Relaxed structures from a DFT study of Ti(CH3)Cl3 adsorbed on Al-terminated Al3Ti(110) precovered with 5.7 C2H5 per nm²

They can include metastable forms and reference structures, such as a clean host or a free molecule. Learned potentials proposed many of the starting structures, and made any amorphous part.

A slab (Al66C17Cl3H43Ti19), relaxed in rev-vdW-DF2 with the first 48 atoms held:
148
Lattice="10.842 0 0 -2.7105 12.9145 0 0 0 30" pbc="T T F"
Al 1.355 2.152 6
Al 4.066 2.152 6
Al 6.776 2.152 6
Al 9.487 2.152 6
Al -1.355 6.457 6
Al 1.355 6.457 6
Al 4.066 6.457 6
Al 6.776 6.457 6
Al -1.355 10.762 6
Al 1.355 10.762 6
Al 4.066 10.762 6
Al 6.776 10.762 6
Al 0 0 7.355
Ti 2.711 0 7.355
Al 5.421 0 7.355
Ti 8.132 0 7.355
Ti 0 4.305 7.355
Al 2.71 4.305 7.355
Ti 5.421 4.305 7.355
Al 8.132 4.305 7.355
Al 0 8.61 7.355
Ti 2.711 8.61 7.355
Al 5.421 8.61 7.355
Ti 8.131 8.61 7.355
Al 1.355 2.152 8.71
Al 4.066 2.152 8.71
Al 6.776 2.152 8.71
Al 9.487 2.152 8.71
Al -1.355 6.457 8.71
Al 1.355 6.457 8.71
Al 4.066 6.457 8.71
Al 6.776 6.457 8.71
Al -1.355 10.762 8.71
Al 1.355 10.762 8.71
Al 4.066 10.762 8.71
Al 6.776 10.762 8.71
Ti 0 0 10.066
Al 2.711 0 10.066
Ti 5.421 0 10.066
Al 8.132 0 10.066
Al 0 4.305 10.066
Ti 2.71 4.305 10.066
Al 5.421 4.305 10.066
Ti 8.132 4.305 10.066
Ti 0 8.61 10.066
Al 2.711 8.61 10.066
Ti 5.421 8.61 10.066
Al 8.131 8.61 10.066
Al 6.788 2.158 11.284
Al 1.37 6.449 11.332
Al 6.784 6.456 11.319
Al -1.367 10.757 11.29
Al 1.369 2.146 11.435
Al 1.325 10.73 11.446
Al 4.051 10.776 11.442
Al 4.096 2.126 11.48
Al 9.483 2.177 11.456
Al -1.344 6.459 11.464
Al 4.082 6.463 11.496
Al 6.781 10.783 11.47
Ti 8.109 0.025 12.724
Ti 0.036 4.309 12.744
Ti 5.47 4.303 12.735
Ti 2.692 8.601 12.735
Ti 8.129 8.606 12.733
Ti -0.02 12.878 12.726
Al 10.813 0.082 12.941
Al 8.174 4.334 12.918
Al -0.016 8.553 12.915
Al 5.407 8.689 13.024
Al 2.677 12.818 12.952
Al 2.761 4.226 13.051
Al 6.765 2.117 13.845
Al 1.383 6.441 13.931
Al 6.779 6.479 13.913
Al -1.388 10.762 13.854
Al 1.368 2.094 14.227
Al 1.29 10.701 14.244
Al 4.118 2.102 14.31
Al 9.433 2.177 14.281
Al -1.341 6.41 14.33
Al 4.08 6.462 14.334
Al 4.042 10.737 14.27
Al 6.801 10.839 14.282
H 8.123 3.494 16.004
H 0.006 9.387 16.016
C 0.772 10.174 16.141
C 1.245 1.867 16.245
C 8.943 2.774 16.167
C 7.326 11.158 16.228
C 3.881 11.349 16.212
H 8.103 11.944 16.192
H 5.477 1.152 16.264
C 4.7 1.94 16.259
H 6.012 3.703 16.293
C 4.209 6.778 16.331
H 2.882 11.805 16.318
H 4.586 12.195 16.262
C -1.338 6.491 16.358
H 4.689 7.77 16.405
H 1.975 1.09 16.519
H 0.259 1.445 16.487
H 9.789 3.382 16.52
H 8.688 9.461 16.514
H -0.887 7.469 16.606
H 1.643 9.662 16.576
H -0.581 11.827 16.638
H 0.842 3.975 16.698
H -0.627 5.73 16.722
H 7.401 7.039 16.665
H 2.164 7.48 16.703
H 6.47 11.621 16.742
H 4.925 6.058 16.757
H 7.626 1.203 16.937
H 3.869 1.527 16.852
C 5.239 3.214 16.911
H 2.529 3.506 16.883
H 7.744 5.318 16.93
C 1.499 3.154 17.026
C 7.829 9.944 17.008
H 4.447 3.962 17.058
H 2.418 5.772 17.095
C 8.152 6.332 17.057
C 2.895 6.764 17.116
H 7.053 9.17 17.102
C 0.264 11.27 17.074
C 8.531 1.758 17.23
H 5.126 9.9 17.288
H 1.045 12.013 17.301
H 9.316 1.011 17.43
H 3.4 9.558 17.385
C 4.137 10.373 17.358
H 5.686 3.011 17.899
H 8.147 10.214 18.03
H -0.092 10.859 18.035
H 1.345 3.02 18.112
H 8.223 6.518 18.143
H 8.306 2.255 18.19
H 3.044 7.028 18.178
H 4.091 10.887 18.335
Cl 5.89 0.552 19.562
H 1.484 10.488 19.729
Cl 2.237 0.574 19.815
Ti 1.425 12.897 20.749
C 1.458 10.852 20.767
H 0.557 10.479 21.281
H 2.362 10.525 21.305
Cl 4.279 0.587 22.849

A slab (Al66C17Cl3H43Ti19), relaxed in rev-vdW-DF2 with the first 48 atoms held:
148
Lattice="10.842 0 0 -2.7105 12.9145 0 0 0 30" pbc="T T F"
Al 1.355 2.152 6
Al 4.066 2.152 6
Al 6.776 2.152 6
Al 9.487 2.152 6
Al -1.355 6.457 6
Al 1.355 6.457 6
Al 4.066 6.457 6
Al 6.776 6.457 6
Al -1.355 10.762 6
Al 1.355 10.762 6
Al 4.066 10.762 6
Al 6.776 10.762 6
Al 0 0 7.355
Ti 2.711 0 7.355
Al 5.421 0 7.355
Ti 8.132 0 7.355
Ti 0 4.305 7.355
Al 2.71 4.305 7.355
Ti 5.421 4.305 7.355
Al 8.132 4.305 7.355
Al 0 8.61 7.355
Ti 2.711 8.61 7.355
Al 5.421 8.61 7.355
Ti 8.131 8.61 7.355
Al 1.355 2.152 8.71
Al 4.066 2.152 8.71
Al 6.776 2.152 8.71
Al 9.487 2.152 8.71
Al -1.355 6.457 8.71
Al 1.355 6.457 8.71
Al 4.066 6.457 8.71
Al 6.776 6.457 8.71
Al -1.355 10.762 8.71
Al 1.355 10.762 8.71
Al 4.066 10.762 8.71
Al 6.776 10.762 8.71
Ti 0 0 10.066
Al 2.711 0 10.066
Ti 5.421 0 10.066
Al 8.132 0 10.066
Al 0 4.305 10.066
Ti 2.71 4.305 10.066
Al 5.421 4.305 10.066
Ti 8.132 4.305 10.066
Ti 0 8.61 10.066
Al 2.711 8.61 10.066
Ti 5.421 8.61 10.066
Al 8.131 8.61 10.066
Al 6.787 2.158 11.284
Al 1.37 6.449 11.333
Al 6.784 6.455 11.315
Al -1.368 10.757 11.291
Al 1.367 2.144 11.435
Al 4.05 10.776 11.442
Al 4.095 2.124 11.482
Al 9.482 2.175 11.454
Al -1.344 6.459 11.462
Al 4.082 6.464 11.493
Al 1.323 10.73 11.451
Al 6.779 10.783 11.469
Ti 8.107 0.025 12.727
Ti 0.034 4.307 12.743
Ti 5.467 4.302 12.733
Ti 2.689 8.602 12.736
Ti 8.127 8.606 12.73
Ti -0.023 12.878 12.728
Al 10.81 0.084 12.941
Al 8.171 4.331 12.91
Al -0.018 8.557 12.918
Al 5.406 8.686 13.018
Al 2.674 12.814 12.957
Al 2.759 4.227 13.055
Al 6.759 2.119 13.846
Al 1.38 6.441 13.932
Al 6.777 6.477 13.907
Al -1.391 10.764 13.857
Al 1.363 2.107 14.231
Al 4.116 2.107 14.312
Al 9.431 2.191 14.282
Al -1.341 6.398 14.314
Al 4.08 6.456 14.322
Al 1.277 10.708 14.267
Al 4.037 10.723 14.268
Al 6.798 10.835 14.277
H 8.106 3.496 16.005
H 0.007 9.372 16.036
C 1.208 1.786 16.235
C 8.915 2.763 16.17
C 0.789 10.142 16.166
C 7.338 11.13 16.223
C 3.886 11.339 16.207
H 8.13 11.9 16.19
H 4.598 12.179 16.25
H 5.437 1.122 16.273
C 4.661 1.91 16.268
C 9.451 6.474 16.336
C 4.208 6.76 16.319
H 2.891 11.805 16.301
H 0.215 1.356 16.434
H 6.008 3.641 16.381
H 4.672 7.759 16.407
H 1.926 0.984 16.467
H 7.34 7.036 16.542
H 8.664 9.401 16.482
H 1.666 9.597 16.548
H 9.761 3.356 16.55
H -0.922 7.44 16.594
H -0.708 5.696 16.72
H 4.932 6.046 16.742
H 2.151 7.43 16.687
H 6.493 11.605 16.744
H 3.817 1.487 16.835
H 0.812 3.86 16.838
H -0.567 11.732 16.823
H 7.581 1.177 16.878
H 7.675 5.331 16.911
C 5.189 3.172 16.953
H 2.491 3.359 17.031
H 2.424 5.719 17.046
C 8.078 6.352 16.996
C 7.821 9.899 16.989
C 1.454 3.008 17.116
H 4.408 3.939 17.053
C 2.89 6.717 17.091
H 7.029 9.142 17.084
C 8.474 1.731 17.206
C 0.331 11.197 17.172
H 5.123 9.922 17.334
H 9.256 0.986 17.417
H 3.399 9.558 17.397
C 4.127 10.381 17.373
H 1.104 11.959 17.358
H 5.575 2.961 17.966
H 8.157 10.152 18.01
H 8.109 6.598 18.072
H 0.08 10.743 18.146
H 8.219 2.213 18.166
H 1.263 2.791 18.183
H 3.026 6.968 18.158
H 4.049 10.907 18.341
Cl 0.163 7.79 19.439
H 2.227 4.917 19.465
Cl 9.656 4.392 19.69
C 1.983 5.142 20.515
Ti 0.097 5.925 20.596
H 2.696 5.876 20.923
H 2.005 4.219 21.116
Cl -0.313 6.248 22.724

A slab (Al66C17Cl3H43Ti19), relaxed in rev-vdW-DF2 with the first 48 atoms held:
148
Lattice="10.842 0 0 -2.7105 12.9145 0 0 0 30" pbc="T T F"
Al 1.355 2.152 6
Al 4.066 2.152 6
Al 6.776 2.152 6
Al 9.487 2.152 6
Al -1.355 6.457 6
Al 1.355 6.457 6
Al 4.066 6.457 6
Al 6.776 6.457 6
Al -1.355 10.762 6
Al 1.355 10.762 6
Al 4.066 10.762 6
Al 6.776 10.762 6
Al 0 0 7.355
Ti 2.711 0 7.355
Al 5.421 0 7.355
Ti 8.132 0 7.355
Ti 0 4.305 7.355
Al 2.71 4.305 7.355
Ti 5.421 4.305 7.355
Al 8.132 4.305 7.355
Al 0 8.61 7.355
Ti 2.711 8.61 7.355
Al 5.421 8.61 7.355
Ti 8.131 8.61 7.355
Al 1.355 2.152 8.71
Al 4.066 2.152 8.71
Al 6.776 2.152 8.71
Al 9.487 2.152 8.71
Al -1.355 6.457 8.71
Al 1.355 6.457 8.71
Al 4.066 6.457 8.71
Al 6.776 6.457 8.71
Al -1.355 10.762 8.71
Al 1.355 10.762 8.71
Al 4.066 10.762 8.71
Al 6.776 10.762 8.71
Ti 0 0 10.066
Al 2.711 0 10.066
Ti 5.421 0 10.066
Al 8.132 0 10.066
Al 0 4.305 10.066
Ti 2.71 4.305 10.066
Al 5.421 4.305 10.066
Ti 8.132 4.305 10.066
Ti 0 8.61 10.066
Al 2.711 8.61 10.066
Ti 5.421 8.61 10.066
Al 8.131 8.61 10.066
Al 6.788 2.158 11.284
Al 1.37 6.449 11.332
Al 6.784 6.456 11.32
Al -1.367 10.757 11.29
Al 1.368 2.145 11.435
Al 1.324 10.729 11.447
Al 4.051 10.776 11.442
Al 4.096 2.125 11.48
Al 9.483 2.177 11.453
Al -1.344 6.46 11.464
Al 4.081 6.463 11.496
Al 6.78 10.782 11.467
Ti 8.108 0.025 12.725
Ti 0.034 4.308 12.744
Ti 5.468 4.304 12.735
Ti 2.691 8.601 12.735
Ti 8.128 8.606 12.733
Ti -0.021 12.878 12.726
Al 10.811 0.083 12.94
Al 8.173 4.336 12.915
Al -0.017 8.554 12.915
Al 5.407 8.685 13.02
Al 2.676 12.817 12.953
Al 2.759 4.227 13.055
Al 6.76 2.119 13.845
Al 1.382 6.442 13.931
Al 6.779 6.479 13.915
Al -1.389 10.764 13.854
Al 1.364 2.097 14.232
Al 1.284 10.708 14.247
Al 4.115 2.109 14.305
Al 9.431 2.186 14.276
Al -1.343 6.407 14.332
Al 4.08 6.463 14.335
Al 4.042 10.727 14.27
Al 6.799 10.838 14.274
H 8.118 3.513 15.991
H 0.008 9.366 16.005
C 0.788 10.137 16.139
C 1.207 1.812 16.242
C 8.917 2.77 16.16
C 7.332 11.127 16.223
C 3.881 11.362 16.204
H 8.132 11.891 16.192
H 4.592 12.203 16.24
H 5.432 1.122 16.266
C 4.662 1.915 16.258
C 4.204 6.772 16.334
H 2.885 11.829 16.283
H 0.213 1.388 16.449
H 6.018 3.638 16.381
C -1.327 6.471 16.36
H 4.652 7.779 16.417
H 1.928 1.019 16.5
H 9.77 3.351 16.539
H 8.648 9.392 16.481
H 1.662 9.597 16.534
H -0.87 7.446 16.613
H -0.615 5.706 16.713
H 7.412 7.015 16.682
H 2.14 7.411 16.718
H 6.489 11.609 16.743
H -0.561 11.749 16.75
H 3.814 1.498 16.822
H 0.827 3.912 16.75
H 4.942 6.07 16.753
H 7.533 1.238 16.891
C 5.193 3.174 16.946
H 2.495 3.402 16.99
H 4.416 3.945 17.044
H 7.762 5.298 16.952
C 7.798 9.886 16.981
C 1.454 3.067 17.076
H 2.44 5.702 17.075
C 8.169 6.313 17.072
C 2.891 6.706 17.117
H 7.001 9.131 17.052
C 0.318 11.201 17.128
C 8.46 1.746 17.198
H 1.096 11.952 17.335
H 9.212 0.962 17.375
H 3.389 9.593 17.41
H 5.111 9.971 17.371
C 4.11 10.422 17.386
H 5.569 2.957 17.961
H 8.117 10.119 18.013
H 0.036 10.752 18.096
H 8.256 2.226 18.171
H 1.254 2.905 18.151
H 8.249 6.504 18.156
H 3.031 6.954 18.184
H 4.01 10.962 18.345
H -2.168 12.562 18.556
H -0.007 1.145 19.401
C 0.263 0.084 19.528
Cl 3.487 1.041 19.761
H 7.549 12.444 19.966
Ti -0.843 12.885 20.787
Cl -0.46 10.742 21.054
Cl 1.217 0.965 22.625

A slab (Al66C17Cl3H43Ti19), relaxed in rev-vdW-DF2 with the first 48 atoms held:
148
Lattice="10.842 0 0 -2.7105 12.9145 0 0 0 30" pbc="T T F"
Al 1.355 2.152 6
Al 4.066 2.152 6
Al 6.776 2.152 6
Al 9.487 2.152 6
Al -1.355 6.457 6
Al 1.355 6.457 6
Al 4.066 6.457 6
Al 6.776 6.457 6
Al -1.355 10.762 6
Al 1.355 10.762 6
Al 4.066 10.762 6
Al 6.776 10.762 6
Al 0 0 7.355
Ti 2.711 0 7.355
Al 5.421 0 7.355
Ti 8.132 0 7.355
Ti 0 4.305 7.355
Al 2.71 4.305 7.355
Ti 5.421 4.305 7.355
Al 8.132 4.305 7.355
Al 0 8.61 7.355
Ti 2.711 8.61 7.355
Al 5.421 8.61 7.355
Ti 8.131 8.61 7.355
Al 1.355 2.152 8.71
Al 4.066 2.152 8.71
Al 6.776 2.152 8.71
Al 9.487 2.152 8.71
Al -1.355 6.457 8.71
Al 1.355 6.457 8.71
Al 4.066 6.457 8.71
Al 6.776 6.457 8.71
Al -1.355 10.762 8.71
Al 1.355 10.762 8.71
Al 4.066 10.762 8.71
Al 6.776 10.762 8.71
Ti 0 0 10.066
Al 2.711 0 10.066
Ti 5.421 0 10.066
Al 8.132 0 10.066
Al 0 4.305 10.066
Ti 2.71 4.305 10.066
Al 5.421 4.305 10.066
Ti 8.132 4.305 10.066
Ti 0 8.61 10.066
Al 2.711 8.61 10.066
Ti 5.421 8.61 10.066
Al 8.131 8.61 10.066
Al 6.788 2.159 11.283
Al 1.369 6.449 11.333
Al 6.783 6.455 11.319
Al -1.369 10.757 11.291
Al 1.367 2.146 11.433
Al 1.323 10.73 11.447
Al 4.05 10.777 11.442
Al 4.094 2.127 11.478
Al 9.482 2.177 11.456
Al -1.345 6.46 11.464
Al 4.081 6.464 11.498
Al 6.779 10.783 11.469
Ti 8.107 0.026 12.725
Ti 0.033 4.309 12.744
Ti 5.467 4.303 12.735
Ti 2.69 8.602 12.736
Ti 8.127 8.607 12.733
Ti -0.023 12.877 12.725
Al 10.809 0.079 12.936
Al 8.171 4.334 12.917
Al -0.018 8.555 12.916
Al 5.405 8.688 13.023
Al 2.674 12.816 12.953
Al 2.758 4.23 13.051
Al 6.759 2.116 13.842
Al 1.38 6.441 13.934
Al 6.775 6.479 13.912
Al -1.39 10.762 13.858
Al 1.365 2.091 14.216
Al 1.281 10.707 14.249
Al 4.112 2.105 14.302
Al 9.426 2.179 14.289
Al -1.344 6.41 14.33
Al 4.077 6.466 14.34
Al 4.039 10.729 14.267
Al 6.799 10.838 14.279
H 8.09 3.496 15.994
H 0.026 9.374 16.031
C 0.798 10.156 16.15
C 1.2 1.862 16.228
C 8.912 2.78 16.171
C 7.335 11.173 16.22
C 3.886 11.385 16.196
H 8.123 11.948 16.173
H 4.593 12.23 16.215
H 5.418 1.159 16.29
C 4.657 1.96 16.262
H 5.989 3.704 16.272
C 4.209 6.805 16.335
H 2.888 11.846 16.281
H 0.211 1.434 16.447
C -1.352 6.49 16.357
H 4.65 7.816 16.395
H 1.925 1.088 16.526
H 9.751 3.395 16.528
H 8.676 9.462 16.52
H 1.681 9.632 16.546
H 0.844 3.998 16.586
H -0.895 7.465 16.609
H -0.649 5.724 16.726
H 7.393 7.064 16.656
H 2.142 7.431 16.724
H 6.487 11.654 16.73
H 3.8 1.575 16.838
H 4.956 6.117 16.762
H -0.586 11.742 16.762
H 7.596 1.208 16.948
C 5.204 3.241 16.894
H 7.711 5.336 16.907
C 1.422 3.158 17.005
H 2.476 3.464 16.972
H 4.42 4.001 17.015
C 8.132 6.343 17.047
C 7.825 9.961 17.012
H 2.464 5.736 17.122
C 2.904 6.745 17.132
H 7.039 9.199 17.118
C 0.321 11.231 17.123
C 8.493 1.775 17.244
H 5.123 9.978 17.337
H 1.081 12.013 17.28
H 3.396 9.643 17.44
C 4.135 10.454 17.382
H 9.282 1.039 17.465
H 5.64 3.062 17.893
H 8.152 10.24 18.029
H 1.14 3.062 18.068
H 8.198 6.517 18.135
H 0.08 10.808 18.114
H 8.254 2.286 18.193
H 3.054 7.02 18.191
H 4.084 11.008 18.337
H 4.973 0.734 18.741
Cl 1.565 0.474 19.648
C 4.947 0.479 19.813
H 2.161 12.301 19.942
H 5.85 0.859 20.317
Cl 3.518 3.502 20.27
Ti 3.304 1.354 20.659
Cl 3.405 0.844 22.785

A slab (Al66C17Cl3H43Ti19), relaxed in rev-vdW-DF2 with the first 48 atoms held:
148
Lattice="10.842 0 0 -2.7105 12.9145 0 0 0 30" pbc="T T F"
Al 1.355 2.152 6
Al 4.066 2.152 6
Al 6.776 2.152 6
Al 9.487 2.152 6
Al -1.355 6.457 6
Al 1.355 6.457 6
Al 4.066 6.457 6
Al 6.776 6.457 6
Al -1.355 10.762 6
Al 1.355 10.762 6
Al 4.066 10.762 6
Al 6.776 10.762 6
Al 0 0 7.355
Ti 2.711 0 7.355
Al 5.421 0 7.355
Ti 8.132 0 7.355
Ti 0 4.305 7.355
Al 2.71 4.305 7.355
Ti 5.421 4.305 7.355
Al 8.132 4.305 7.355
Al 0 8.61 7.355
Ti 2.711 8.61 7.355
Al 5.421 8.61 7.355
Ti 8.131 8.61 7.355
Al 1.355 2.152 8.71
Al 4.066 2.152 8.71
Al 6.776 2.152 8.71
Al 9.487 2.152 8.71
Al -1.355 6.457 8.71
Al 1.355 6.457 8.71
Al 4.066 6.457 8.71
Al 6.776 6.457 8.71
Al -1.355 10.762 8.71
Al 1.355 10.762 8.71
Al 4.066 10.762 8.71
Al 6.776 10.762 8.71
Ti 0 0 10.066
Al 2.711 0 10.066
Ti 5.421 0 10.066
Al 8.132 0 10.066
Al 0 4.305 10.066
Ti 2.71 4.305 10.066
Al 5.421 4.305 10.066
Ti 8.132 4.305 10.066
Ti 0 8.61 10.066
Al 2.711 8.61 10.066
Ti 5.421 8.61 10.066
Al 8.131 8.61 10.066
Al 6.786 2.157 11.283
Al 1.371 6.45 11.332
Al 6.785 6.456 11.319
Al -1.368 10.759 11.291
Al 1.368 2.147 11.434
Al 4.051 10.778 11.435
Al 4.095 2.127 11.476
Al 9.482 2.177 11.456
Al -1.342 6.462 11.465
Al 4.081 6.463 11.495
Al 1.325 10.733 11.451
Al 6.78 10.784 11.471
Ti 8.109 0.029 12.723
Ti 0.035 4.31 12.744
Ti 5.47 4.304 12.733
Ti 2.692 8.603 12.737
Ti 8.129 8.609 12.734
Ti -0.021 12.882 12.726
Al 10.812 0.082 12.941
Al 8.176 4.336 12.921
Al -0.014 8.562 12.924
Al 2.675 12.829 12.944
Al 2.759 4.231 13.045
Al 5.406 8.687 13.025
Al 6.767 2.124 13.844
Al 1.381 6.443 13.931
Al 6.779 6.48 13.913
Al -1.384 10.764 13.858
Al 1.364 2.101 14.223
Al 4.038 10.751 14.231
Al 4.12 2.115 14.302
Al 9.433 2.182 14.29
Al -1.341 6.412 14.329
Al 4.078 6.459 14.33
Al 1.284 10.715 14.266
Al 6.809 10.829 14.285
H 8.137 3.485 16.036
H 0.081 9.402 16.1
H 8.134 11.972 16.146
H 5.489 1.114 16.209
C 1.269 1.848 16.24
C 4.716 1.906 16.244
C 8.954 2.758 16.186
C 0.837 10.203 16.188
C 7.372 11.172 16.222
C 3.954 11.325 16.182
H 4.654 12.175 16.227
H 6.007 3.684 16.311
C 4.183 6.7 16.336
C -1.345 6.486 16.356
H 2.956 11.75 16.375
H 1.994 1.057 16.482
H 0.283 1.436 16.497
H 9.805 3.357 16.543
H 4.736 7.647 16.46
H 8.764 9.497 16.501
H -0.879 7.454 16.614
H 1.735 9.71 16.588
H -0.649 5.71 16.718
H 4.835 5.913 16.744
H 7.405 7.075 16.662
H 2.191 7.543 16.699
H 3.89 1.477 16.833
H 2.553 3.52 16.802
H 0.841 3.922 16.8
H 6.525 11.631 16.754
H -0.579 11.765 16.788
H 7.632 1.186 16.944
C 5.269 3.153 16.936
H 7.708 5.343 16.898
C 1.557 3.119 17.035
H 2.303 5.806 17.021
C 8.139 6.345 17.046
H 5.212 9.706 16.952
C 7.923 9.989 17.017
C 2.855 6.756 17.094
C 0.352 11.294 17.142
C 8.542 1.731 17.24
H 4.474 3.876 17.16
H 7.161 9.213 17.178
C 4.308 10.267 17.224
H 1.092 12.101 17.256
H 9.322 0.977 17.426
H 3.503 9.531 17.355
H 5.764 2.907 17.891
H 8.285 10.299 18.013
H 1.515 2.95 18.126
H 8.207 6.509 18.135
H 8.327 2.217 18.208
H 2.999 6.964 18.169
H 4.504 10.712 18.214
H 0.152 10.891 18.15
H 3.166 12.889 18.543
C 5.604 0.335 19.549
H 4.509 0.403 19.646
H 6.064 1.318 19.738
Cl 2.549 10.051 20.564
Cl 5.776 11.859 20.578
Ti 3.609 11.936 20.938
Cl 3.094 12.826 22.869

A slab (Al66C17Cl3H43Ti19), relaxed in rev-vdW-DF2 with the first 48 atoms held:
148
Lattice="10.842 0 0 -2.7105 12.9145 0 0 0 30" pbc="T T F"
Al 1.355 2.152 6
Al 4.066 2.152 6
Al 6.776 2.152 6
Al 9.487 2.152 6
Al -1.355 6.457 6
Al 1.355 6.457 6
Al 4.066 6.457 6
Al 6.776 6.457 6
Al -1.355 10.762 6
Al 1.355 10.762 6
Al 4.066 10.762 6
Al 6.776 10.762 6
Al 0 0 7.355
Ti 2.711 0 7.355
Al 5.421 0 7.355
Ti 8.132 0 7.355
Ti 0 4.305 7.355
Al 2.71 4.305 7.355
Ti 5.421 4.305 7.355
Al 8.132 4.305 7.355
Al 0 8.61 7.355
Ti 2.711 8.61 7.355
Al 5.421 8.61 7.355
Ti 8.131 8.61 7.355
Al 1.355 2.152 8.71
Al 4.066 2.152 8.71
Al 6.776 2.152 8.71
Al 9.487 2.152 8.71
Al -1.355 6.457 8.71
Al 1.355 6.457 8.71
Al 4.066 6.457 8.71
Al 6.776 6.457 8.71
Al -1.355 10.762 8.71
Al 1.355 10.762 8.71
Al 4.066 10.762 8.71
Al 6.776 10.762 8.71
Ti 0 0 10.066
Al 2.711 0 10.066
Ti 5.421 0 10.066
Al 8.132 0 10.066
Al 0 4.305 10.066
Ti 2.71 4.305 10.066
Al 5.421 4.305 10.066
Ti 8.132 4.305 10.066
Ti 0 8.61 10.066
Al 2.711 8.61 10.066
Ti 5.421 8.61 10.066
Al 8.131 8.61 10.066
Al 6.776 2.139 11.333
Al 1.356 2.18 11.294
Al 6.774 10.783 11.344
Al 4.048 2.155 11.409
Al 9.499 2.155 11.4
Al 6.794 6.415 11.367
Al -1.341 10.778 11.374
Al 4.033 10.785 11.371
Al -1.351 6.441 11.511
Al 1.383 6.455 11.473
Al 4.103 6.437 11.634
Al 1.324 10.774 11.573
Ti 2.656 0.054 12.728
Ti 5.446 4.177 12.721
Ti 0.02 4.272 12.737
Ti 8.134 0.03 12.79
Al 5.385 0.091 12.842
Al 2.729 4.237 12.839
Ti 2.729 8.685 12.807
Al 5.444 8.765 12.802
Al 10.835 0.002 12.858
Al 8.138 4.309 12.878
Ti 8.109 8.592 12.933
Al 0.005 8.491 12.952
Al 1.348 2.17 13.855
Al 6.261 6.46 13.863
Al 6.797 2.191 13.992
Al -1.236 10.755 13.95
Al 3.951 10.87 14.03
Al 6.799 10.866 14.012
Al 9.555 2.135 14.144
Al 1.688 6.483 14.208
Al 4.057 2.07 14.257
Al 9.29 6.467 14.381
H 0.189 12.886 14.748
H 5.079 4.299 14.773
Al 4.092 8.062 14.985
H 7.357 8.667 14.977
Al 1.613 9.439 15.064
C 5.236 5.346 15.211
C -0.081 11.869 15.194
H 4.186 5.686 15.306
C 8 7.835 15.359
H 0.937 11.505 15.429
Ti 8.215 0.134 15.483
H 8.512 4.487 15.647
H -0.592 4.54 15.781
H 7.27 7.158 15.844
C 9.346 5.15 15.946
H -1.677 9.457 16.125
C 9.79 1.661 16.244
H 2.433 2.035 16.177
C 3.512 2.289 16.213
C 1.478 6.227 16.218
H 0.026 1.458 16.303
Cl 6.851 1.924 16.311
H 3.513 3.384 16.281
Cl 6.941 11.309 16.329
Cl 3.73 11.599 16.28
H -1.682 12.833 16.288
H 1.324 4.035 16.422
H 0.452 6.6 16.359
C 8.89 8.442 16.442
H 6.783 4.567 16.541
C -0.799 12.223 16.502
H 9.615 2.698 16.568
C 5.833 5.108 16.6
H -1.017 7.893 16.606
H 2.112 6.979 16.698
H 0.001 9.753 16.942
C 1.655 4.922 16.982
C 4.259 8.028 16.988
C 1.061 9.493 17.018
H -1.158 11.338 17.045
H 9.339 1.06 17.07
H 6.02 6.049 17.133
H 5.158 4.508 17.232
H 2.713 4.766 17.236
H 4.09 6.969 17.249
H -0.15 12.782 17.186
H 3.334 8.541 17.295
H 4.495 0.706 17.42
C 9.193 5.482 17.434
H 1.064 8.445 17.351
H 8.385 8.523 17.419
C 4.073 1.716 17.524
H 8.28 6.056 17.641
H 6.376 8.156 17.573
H 5.488 9.672 17.734
H -0.807 6.061 17.837
C 5.401 8.584 17.839
H 4.873 2.348 17.931
H 1.105 4.933 17.939
H 1.578 11.431 17.93
H 9.127 4.556 18.034
C 1.635 10.357 18.149
H 3.285 1.673 18.297
H 2.685 10.13 18.381
H 5.231 8.367 18.908
H 1.055 10.185 19.072
